Within GGA-PBEsol, the (101) surface of Y2RuF2 (space group I4/mmm) (13.5 Å film) is found to have a work function of 3.61 eV.
Within GGA-PBEsol, a (110)-oriented surface of tetragonal Ta2VW3 (space group P4/mmm) (thickness t = 6.7 Å) is found to have a work function of 4.87 eV.
Within HSE06 hybrid DFT, the (001) surface of Ti2NbCo3 (space group Imma) (17.6 Å film) is found to have a work function of 4.28 eV.
A (111)-oriented surface of cubic NbMo (space group Fd-3m) (thickness t = 11.1 Å) was studied in r2SCAN meta-GGA, where its work function equals 3.89 eV.
Within r2SCAN meta-GGA, a (001)-oriented surface of tetragonal Au6CuIn2 (space group P42/mnm) (thickness t = 6.0 Å) is found to have a work function of 4.64 eV.
Within r2SCAN+D3(BJ), a sheet of ScSbSe2Te (space group Cm) (3 layers) (remark: doubtful) is found to have a work function of 4.47 eV.
Within GGA-PBEsol, a (100)-oriented surface of tetragonal V5W2Cr (space group I4/mmm) (thickness t = 10.6 Å) is found to have a work function of 4.89 eV.
A (100)-oriented surface of tetragonal VPd (space group P4/nmm) (thickness t = 18.3 Å) was studied in HSE06 hybrid DFT (remark: doubtful: a missing or small moment may come from starting with too little spin, or none), where its work function equals 4.01 eV.
A (0001)-oriented film of CrAl3 (≈9 Å thick, Al → Ga substitution at the outermost Al sites) was studied in HSE12s (remark: doubtful), where its work function equals 4.13 eV.
Within GGA-PBEsol, the (101) surface of Y8InSe4 (space group I4/m) (11.3 Å film) is found to have a work function of 3.09 eV.
A (010)-oriented surface of orthorhombic CaMg5Ga2 (space group Immm) (thickness t = 12.6 Å) was studied in BEEF-vdW, where its work function equals 3.44 eV.
Within r2SCAN+SOC, a (101)-oriented surface of tetragonal Ru4RhAl5 (space group P4/mmm) (thickness t = 8.7 Å) is found to have a work function of 3.94 eV.
Within r2SCAN+rVV10, an As substitutional on Se (As_Se) (site 2 of 9) in a sheet of HfSn4SSe9 (1 out of 18) (remark: doubtful) is found to have a work function of 6.02 eV.
A (11-20)-oriented surface of trigonal NiAl5 (space group P-3m1) (thickness t = 5.6 Å) was studied in GGA-PBEsol, where its work function equals 4.22 eV.
Within GGA-PBEsol, a (100)-oriented film of Ag5Al3 (~9 Å slab cut parallel to the {103} planes of the tetragonal parent structure) is found to have a work function of 4.39 eV.
Within GGA-PBEsol, the (10-10) surface of Y3CuAl3Ge2 (space group P-62m) (6.0 Å film) is found to have a work function of 3.20 eV.
A (110)-oriented surface of tetragonal NbRh2Al (space group P4/mmm) (thickness t = 4.1 Å) was studied in r2SCAN meta-GGA, where its work function equals 4.48 eV.
A (110)-oriented surface of tetragonal MgTiTa (space group P4/nmm) (thickness t = 4.6 Å) was studied in r2SCAN meta-GGA, where its work function equals 4.02 eV.
A (101)-oriented surface of tetragonal Pd2Al (space group I4/mmm) (thickness t = 14.1 Å) was studied in HSE06 hybrid DFT, where its work function equals 4.30 eV.
The (11-20) surface of AlTiSiN (space group P63mc) (7.1 Å film) was studied in DFT-LDA (remark: doubtful: a label or description may not fit the structure that was computed), where its work function equals 3.59 eV.
Within GGA-PBEsol, a (001)-oriented film of Ta10Nb (roughly 7 Å in thickness, a {510} face of the cubic parent, outermost tantalum substituted with tungsten) is found to have a work function of 4.03 eV.
A (11-20)-oriented surface of trigonal HfTi3As2P2 (space group P3m1) (thickness t = 5.3 Å) was studied in optB88-vdW, where its work function equals 4.45 eV.
A (110)-oriented surface of cubic TiPdCuIn (space group F-43m) (thickness t = 6.7 Å) was studied in TASK, where its work function equals 4.11 eV.
A (100)-oriented surface of monoclinic W2Mo8Cr (space group C2/m) (thickness t = 22.9 Å) was studied in HSE06 hybrid DFT, where its work function equals 4.24 eV.